Simulation summary

At the ensemble Monte Carlo (on r²SCAN's valleys corrected by HSE06, with an input set by hand) level, chalcopyrite BeGeAs2 (bands: hse06, direction: fastest, kelvin: 600, field: 100, length: 50, height: 1.0, alpha: 1.01, screening: 0.0096) (remark: with an input chosen by hand) shows a maximum of the electron velocity–field curve at 600 K of 0.546 10⁷ cm/s, an applied field at 600 K needed to bring electrons to 90% of their highest drift velocity of 43 kV/cm, an electron drift velocity reduction from E_peak to 2E_peak (T = 600 K) of 10 %, a v_drift (electrons, F = 100 kV/cm, T = 600 K) of 0.53 10⁷ cm/s, a mean electron energy ⟨E⟩ (F = 100 kV/cm, T = 600 K) of 0.291 eV and an average electron velocity over the first 50 nm at 100 kV/cm and 600 K of 0.73 10⁷ cm/s.
According to ensemble Monte Carlo (on r²SCAN's valleys corrected by HSE06, with an input set by hand), In2AlP3 (space group I-4m2, no. 119) (bands: hse06, direction: fastest, kelvin: 600, field: 100, length: 50, height: 0.02) (remark: with an input chosen by hand) has a maximum of the electron velocity–field curve at 600 K of 0.7 10⁷ cm/s, an applied field at 600 K needed to bring electrons to 90% of their highest drift velocity of 69 kV/cm, an electron drift velocity reduction from E_peak to 2E_peak (T = 600 K) of 8 %, a v_drift (electrons, F = 100 kV/cm, T = 600 K) of 0.69 10⁷ cm/s, a mean electron energy ⟨E⟩ (F = 100 kV/cm, T = 600 K) of 0.217 eV and an average electron velocity over the first 50 nm at 100 kV/cm and 600 K of 0.74 10⁷ cm/s.